{"formula": "RhCl(CO) on Rh(211)", "xc": "rev-vdW-DF2", "shortest rhodium-rhodium bond from adsorbate to surface [Å]": 2.59, "closest C(ads)–Rh(surf) contact [Å]": 2.01, "closest Cl(ads)–Rh(surf) contact [Å]": 2.43, "intramolecular Rh–C bond length of the adsorbed species [Å]": 1.98, "intramolecular C–O bond length of the adsorbed species [Å]": 1.18, "intramolecular Rh–Cl bond length of the adsorbed species [Å]": 2.42}